Calculated properties

As_{O} in iridium oxide [Pa-3] (1-in-16 replacement) was studied in r2SCAN+D3(BJ)-ATM, where its ΔE_sub equals 3.55 eV.